{"formula": "free-standing rock-salt (Fm-3m) MgO(100) slab with 9 cation layers", "case": "unpassivated", "xc": "r2SCAN+rVV10", "remark": "this method missed its lab check", "change from the bulk in the spacing between cation layers 1 and 2 (counted from the surface, mean of both faces) [%]": -1.1, "change from the bulk in the spacing between cation layers 2 and 3 (counted from the surface, mean of both faces) [%]": 0.2, "change from the bulk in the spacing between cation layers 3 and 4 (counted from the surface, mean of both faces) [%]": 0.0, "change from the bulk in the spacing between cation layers 4 and 5 (counted from the surface, mean of both faces) [%]": 0.0}
{"formula": "rearranged form of bare β-Si3N4(0001), after replacing 2 N by 3 O at 4.0 places per nm²", "case": "reaction 2 N(surface) + 3 H2O(g) → 3 O(surface) + 2 NH3(g), surface unit cell of 1.50 nm²", "xc": "r2SCAN+rVV10", "remark": "not checked against measurements; a rebuilt layer, which a real surface needn't reach; its edge-sharing tetrahedra may be unusually reactive", "mean reaction energy (from zero up to this coverage) [eV]": -5.64, "mean reaction energy (from 2.7 per nm² up to this coverage) [eV]": -5.61}
{"formula": "amorphous SiO2 with 4.1 OH per nm²", "case": "reaction O-H* + HfCl4 → O-HfCl3* + HCl at a full inhibitor layer of (dimethylamino)trimethylsilane (bound by SiMe3(NMe2) + H* → SiC3H9* + C2H7N; 2.8 per nm²), less one molecule per cell,, 1.45 nm² cell", "xc": "rev-vdW-DF2//r2SCAN+rVV10", "remark": "not checked against measurements; one patch of a glass that a learned potential made; the slab has a lower form", "transition-state energy (relative to the separated reactants) [eV]": -0.07, "activation barrier (from the adsorbed state) [eV]": 0.60, "shift of the transition-state energy by the inhibitor (inhibited less uninhibited surface, each at its best site) [eV]": 0.40, "reaction energy (from the separated reactants to the adsorbed products) [eV]": -0.36, "reaction energy (from the separated reactants to the separated products) [eV]": 0.03}
{"formula": "Al1 Os1", "sg": "No. 221", "case": "bound H–vacancy pair, with the vacancy on the Os site,, H with 1 Os and 4 Al neighbors, including Os vacancy formation, chemical potentials from gaseous H2 for H and the pure element for Os", "xc": "r2SCAN+rVV10 on rescaled r2SCAN geometries", "remark": "not checked against measurements", "solution energy (without zero-point energy) [eV]": 1.36, "solution energy (with zero-point energy from r2SCAN) [eV]": 1.42}
{"formula": "vacancy-compensated Y-doped Pca2₁ ZrO2, Y on 6.25% of cation sites and vacancies on 1.56% of O sites", "case": "epitaxially strained to the (111) plane of the polar phase at -1% biaxial strain, in its own lowest-energy orientation, single Zr30Y2O63 SQS", "xc": "r2SCAN+rVV10", "remark": "not checked against measurements", "shortest edge of the pseudocubic cell [Å]": 5.069, "middle edge of the pseudocubic cell [Å]": 5.095, "longest edge of the pseudocubic cell [Å]": 5.254}
{"formula": "Se1 Zn1", "sg": "No. 216", "case": "intrinsic stacking fault (ISF) on (111), 2% biaxial tensile strain in the plane, periodic repeat of 45 Å", "xc": "r²SCAN", "remark": "not checked against measurements; a shift away from the gap comes only from the repetition", "calculated band gap narrowing [eV]": -0.018, "valence band edge relative to the perfect crystal's [eV]": -0.008, "conduction band edge relative to the perfect crystal's [eV]": 0.011}
{"formula": "RhF3 adsorbed on Rh(111)", "xc": "detailed balance with unit sticking on r2SCAN+rVV10//rev-vdW-DF2", "remark": "the same calculation in rev-vdW-DF2 missed its lab check on binding energies; some starts fell apart, so it may be short-lived; the slab's lower magnetic state isn't used", "log10 of the desorption rate constant in s⁻¹ (200 °C)": -24.2, "log10 of the desorption rate constant in s⁻¹ (300 °C)": -16.9, "log10 of the desorption rate constant in s⁻¹ (400 °C)": -11.8}
{"formula": "gas-phase reaction Ca(mmp)2 → Ca(mmp) + mmp", "case": "mmp: 1-methoxy-2-methyl-2-propoxo", "xc": "a collision-limit estimate on r2SCAN-D4//PBE0-D3(BJ)", "remark": "not checked against measurements", "log10 of an upper bound on the high-pressure rate constant in s⁻¹ (200 °C)": -27.0, "log10 of an upper bound on the high-pressure rate constant in s⁻¹ (300 °C)": -18.7, "log10 of an upper bound on the high-pressure rate constant in s⁻¹ (400 °C)": -12.8}
{"formula": "m-HfO2", "case": "S replacing O neighboring interstitial F, charge -1, on the O site with 3 Hf at 2.04 to 2.14 Å, atom: Hf with 6 O at 2.04 to 2.38 Å, 1 F at 2.14 Å and 1 S at 2.41 Å, 2.1 Å from the defect", "xc": "r2SCAN ΔSCF", "remark": "such values missed their lab check, which had only other elements; the frozen core may make Hf's shifts 10 to 20% too large", "core-level Hf 4f binding-energy shift (relative to the perfect crystal) [eV]": -0.51, "initial-state part of the Hf 4f shift (relative to the perfect crystal) [eV]": -0.34, "final-state (screening) part of the Hf 4f shift (relative to the perfect crystal) [eV]": -0.17}
{"formula": "Mo(NtBu)2(NMe2)2 adsorbed on TiN(111), with a full layer of NH in the places of the next N", "case": "molecularly adsorbed at 0.68 per nm²", "xc": "r2SCAN+rVV10", "remark": "an idealized termination", "deformation energy of the surface [eV]": 0.04, "deformation energy of the adsorbate [eV]": 0.08, "interaction energy of the deformed adsorbate and surface [eV]": -1.07, "nonlocal dispersion term of the adsorption energy [eV]": -0.82}
{"formula": "Ta", "sg": "No. 229", "case": "suspended 1.33 nm diameter [110]-oriented nanowire, longitudinal transport at 300 K, 36 atoms per period", "xc": "PBEsol + non-self-consistent spin-orbit coupling on rescaled r2SCAN geometries", "remark": "not checked against measurements; functionals differ widely on its moments; the k-mesh may miscount a channel", "ballistic conductance (Fermi level shifted by -0.2 eV) [G₀]": 7.89, "ballistic conductance (Fermi level shifted by -0.1 eV) [G₀]": 6.97, "ballistic conductance (Fermi level shifted by +0.1 eV) [G₀]": 7.93, "ballistic conductance (Fermi level shifted by +0.2 eV) [G₀]": 7.03}
{"formula": "hydroxylated (001) surface of anatase TiO2 with 4.7 terminal OH groups per nm²", "case": "surface Ti atom (bonded to 5 O, and to N of the adsorbate; 1.5 Å below the adsorbate-free surface's top heavy atom) beside the adsorbed product of the step O-H* + O-Ti(NMe2)3* → (O)2Ti(NMe2)2* + HNMe2 (earlier: Ti(NMe2)4 binds at O-H and loses NMe2 as HNMe2), adsorbed at a surface density of 0.78 × 10¹⁴ per cm²", "xc": "r2SCAN ΔSCF on r2SCAN+rVV10 geometries", "remark": "its lab check passed, but had no case like this; the real surface's full reconstruction is left out; the product may have lower forms; less sure, as electrons probably drifted into a level that the hole pulls down; less sure for a transition metal in a compound", "core-level Ti 2p3/2 binding-energy shift (relative to the substrate's own line) [eV]": -0.43, "final-state (screening) part of the Ti 2p3/2 shift (relative to the substrate's own line) [eV]": -0.06}